hexagonal BN, Mg_{B}-Hᵢ, at the measured lattice, charge +1, spin 1/2, about C1 symmetry, nucleus: B with 3 N at 1.44 Å, 1.44 Å from the atom with the most spin by r²SCAN on HSE06 geometries → C_Q(¹¹B) 3.77 MHz, ∫(ρ↑ − ρ↓) dV over the atom's Voronoi cell -0.005 electrons
MgO (space group Fm3̄m), B_{Mg}-Na_{Mg}, charge +1, spin 1/2, about C1 symmetry, nucleus: B with 3 O at 1.38 to 1.41 Å and 3 Mg at 2.41 to 2.45 Å, part of the defect, 2.96 Å from the atom with the most spin by r²SCAN on HSE06 geometries → C_Q(¹¹B) 3.47 MHz, ∫(ρ↑ − ρ↓) dV over the atom's Voronoi cell -0.001 electrons
wurtzite AlN, B_{Al}-Y_{Al}, charge +1, spin 1/2, about Cs symmetry, nucleus: B with 3 N at 1.46 to 1.53 Å, part of the defect, 2.82 Å from the atom with the most spin by r²SCAN on HSE06 geometries → C_Q(¹¹B) 3.54 MHz, ∫(ρ↑ − ρ↓) dV over the atom's Voronoi cell -0.002 electrons